First-principles data

- Mn2CoPb (F-43m): PET-OMat-S (machine-learned potential) min. optical phonon freq. at Γ (imag. as negative) 135.6 cm-1
- 4H-SiC (P63mc): GFN1-xTB (tight binding) G_Hill 135.0 GPa, Young's modulus (Voigt–Reuss–Hill average) 331.8 GPa, elastic modulus C11 398.6 GPa, elastic modulus C12 124.5 GPa, elastic modulus C13 83.30 GPa, elastic modulus C33 454.7 GPa; vs expt.: Young's modulus = 440 GPa (mixed 4H and 6H, ceramic, 1 wt% C added, 0.22 wt% O in powder, mainly 6H), C11 = 502 GPa (hexagonal (4H, 6H), single crystal, one value given for both 4H and 6H), C12 = 95 GPa (hexagonal (4H, 6H), single crystal, one value given for both 4H and 6H), C13 = 56 GPa (hexagonal (4H, 6H), single crystal, one value given for both 4H and 6H), C33 = 565 GPa (hexagonal (4H, 6H), single crystal, one value given for both 4H and 6H); SiC (α, P63mc): shear modulus = 171 GPa
- C10H14N4O3 (P-1, no. 2), under 2 GPa pressure: r2SCAN+D3(BJ) conduction-band effective mass 1.49 m_0
- AlKTe2 (P4_2/m, no. 84): DFT-r2SCAN bulk modulus B 6 GPa
- infinite-layer NiLaO2: AM05+U (remark: doubtful) net spin moment 0.00 μB/atom
- NiPtAg4Cu10 (Pm), +1.5% uniaxial strain along [001]: EAM (force field) cell volume per atom 13.6 Å3/atom
- AlInSe2 (Cm, no. 8): DFT-r2SCAN elastic Debye temperature θD 190.6 K
- CoCrCaC2 (I-4m2, no. 119): DFT-PBEsol elastic modulus C13 45.99 GPa, elastic modulus C33 169.6 GPa, elastic modulus C44 28.29 GPa, largest local spin magnetic moment μ_spin 0.413 μB, Hill-averaged Poisson ratio 0.267, speed of sound (longitudinal, polycrystalline) 6.435 km/s
- Ca2MgCu2 (Immm): BEEF-vdW ΔEf -0.16 eV atom⁻¹
- L12 Pt3Cr: MN15-L average DOS within approximately ±0.2 eV of the Fermi level 1.300 states/eV per atom, avg. Fermi velocity vF 3.381 10⁵ m/s, spin polarization around the Fermi energy 52.63 %, largest local spin magnetic moment μ_spin 3.625 μB; vs expt.: ordered moment = 2.22 μB (for Cr, 300 K, ordered alloy)
- Ru4Si3Ge3 (C222, no. 21): BLYP calculated smallest direct gap 0.307 eV
- As7PS12 (Pm, no. 6): B3LYP calculated energy band gap 2.25 eV